Calculated properties

When H_i⁰ in KAt (Fm-3m) (32-atom cell) is calculated with mBEEF (remark: doubtful: differences from other cells or methods may come from unequal k-meshes, smearings or other settings), the maximum site-projected spin moment is 0.324 Bohr magnetons.
When Ta_Al in orthorhombic perovskite ScAlO3 (1 in 8) is calculated with WC (remark: doubtful: differences from other cells or methods may come from unequal k-meshes, smearings or other settings), the maximum site-projected spin moment is 0.480 Bohr magnetons.
We ran TM on Cd12Hg4PS15 (Imm2) (remark: doubtful) and found that its maximum site-projected spin moment is 0.080 Bohr magnetons.
When W_Si in ilmenite-type ZnSiO3 (1 in 8) is calculated with LC-ωPBE (remark: doubtful: the result may have an error that comes from the set-up or the analysis), the maximum site-projected spin moment is 1.104 Bohr magnetons.
We ran r2SCAN meta-GGA on the LaCrSe3(010) surface (Pnma) (7.9 Å film) and found that its maximum site-projected spin moment is 3.117 Bohr magnetons.
We ran TASK on AgCoF4 (Cmmm) (remark: not the ground state) and found that its maximum site-projected spin moment is 3.244 Bohr magnetons.
When the Ni2Ge3O8(100) surface (C2/m) (4.7 Å film) is calculated with r²SCAN+rVV10, the maximum site-projected spin moment is 1.579 Bohr magnetons.
We ran r2SCAN meta-GGA on F_O (site 2 of 4) in CuSeO4 (P-1) (1 in 24) and found that its maximum site-projected spin moment is 0.700 Bohr magnetons.